Simulation summary

Ti$_{8}$C$_{5}$ in R$\bar{3}$m, at the r2SCAN equilibrium geometry
functional: PBEsol + Boltzmann transport with a constant mean free path
remark: the same calculation in r2SCAN missed its lab check
apparent charge-carrier density from the modulus of the mean Hall constant at 295 K: 2.79 ×10²² cm⁻³
Hall-effect mobility at 295 K per nm of carrier mean free path: 0.628 cm²/Vs

Ca$_{3}$Ir$_{4}$Si$_{4}$ in I$\bar{4}$3m, at the r2SCAN equilibrium geometry
functional: r²SCAN+SOC + Boltzmann transport with a constant mean free path
remark: the same calculation in r2SCAN missed its lab check
apparent charge-carrier density from the modulus of the mean Hall constant at 295 K: 4.95 ×10²² cm⁻³
Hall-effect mobility at 295 K per nm of carrier mean free path: 0.355 cm²/Vs

Pd5InSe in P4/mmm, r2SCAN structure
functional: LAK + Boltzmann transport with a constant mean free path
remark: the same calculation in r2SCAN missed its lab check
apparent charge-carrier density from the modulus of the mean Hall constant at 295 K: 1.03 ×10²² cm⁻³
Hall-effect mobility at 295 K per nm of carrier mean free path: 2.81 cm²/Vs

Y$_{3}$Au$_{2}$ in P4/mbm, at the r2SCAN equilibrium geometry
functional: PBEsol + Boltzmann transport with a constant mean free path
remark: the same calculation in r2SCAN missed its lab check
apparent charge-carrier density from the modulus of the mean Hall constant at 295 K: 2.83 ×10²² cm⁻³
Hall-effect mobility at 295 K per nm of carrier mean free path: 1.00 cm²/Vs

AlB2-type LuB2 in P6/mmm, r2SCAN structure
functional: r²SCAN+SOC + Boltzmann transport with a constant mean free path
remark: the same calculation in r2SCAN missed its lab check
apparent charge-carrier density from the modulus of the mean Hall constant at 295 K: 81.6 ×10²² cm⁻³
Hall-effect mobility at 295 K per nm of carrier mean free path: 0.0702 cm²/Vs

L10 TiGa, at the r2SCAN equilibrium geometry
functional: PBEsol + Boltzmann transport with a constant mean free path
remark: the same calculation in r2SCAN missed its lab check
apparent charge-carrier density from the modulus of the mean Hall constant at 295 K: 62.5 ×10²² cm⁻³
Hall-effect mobility at 295 K per nm of carrier mean free path: 0.105 cm²/Vs

BaZn$_{2}$Sn$_{2}$ in P4/nmm, at the r2SCAN equilibrium geometry
functional: LAK + Boltzmann transport with a constant mean free path
remark: the same calculation in r2SCAN missed its lab check; may not be converged; so anisotropic that a polycrystal's value can lie far from the mean
apparent charge-carrier density from the modulus of the mean Hall constant at 295 K: 0.793 ×10²² cm⁻³
Hall-effect mobility at 295 K per nm of carrier mean free path: 3.19 cm²/Vs

Re2C in P63/mmc, r2SCAN structure
functional: PBEsol + Boltzmann transport with a constant mean free path
remark: the same calculation in r2SCAN missed its lab check; so anisotropic that a polycrystal's value can lie far from the mean
apparent charge-carrier density from the modulus of the mean Hall constant at 295 K: 21.9 ×10²² cm⁻³
Hall-effect mobility at 295 K per nm of carrier mean free path: 0.262 cm²/Vs